{"compound": "Si-substituted AlSb (F-43m, 3.12% Si occupancy on the Sb site, 5.4×10²⁰ cm⁻³)", "system": "r2SCAN+rVV10 cell dimensions of the dopant-free crystal, periodic dopants in the neutral charge state, local point group -43m", "method": "r2SCAN", "remark": "not checked against measurements", "mean nearest-neighbor distance of Si [Å]": 2.455, "displacement of Si from the lattice site [Å]": 0.00, "mean nearest-neighbor distance of the replaced atom in the undoped host [Å]": 2.667}